{"formula": "Cu2Pt5Y3 (311)", "sg": "P4/mbm", "xc": "the study of adsorption in HSE06+D4 (starting from r2SCAN's structures)", "ΔE_ads(CO) at the HSE06-D4 level [eV]": -1.93}
{"formula": "Au5Pm", "sg": "F-43m", "xc": "r²SCAN", "G [GPa]": 26, "Young's modulus (Y) [GPa]": 72}
{"formula": "NbGe2", "sg": "P6222", "case": "(22-43) surface", "xc": "r²SCAN", "vacuum work function [eV]": 4.38}
{"formula": "AlZnNi3Y", "sg": "P-62m", "xc": "r²SCAN", "formation energy [eV per atom]": -0.50}
{"formula": "Bi4PtPd15", "sg": "P4/mmm", "xc": "r²SCAN", "formation energy [eV per atom]": -0.19}
{"formula": "HgMgTe2 (102)", "sg": "I-42d", "xc": "r²SCAN", "surface formation energy [J/m²]": 0.26}
{"formula": "ZnBaOTe", "sg": "Cmcm", "xc": "r²SCAN", "G [GPa]": 29, "Young's modulus (Y) [GPa]": 72}
{"formula": "CoFe2B2", "sg": "P4/mbm", "xc": "r²SCAN", "volume per atom [A^3/atom]": 8.7}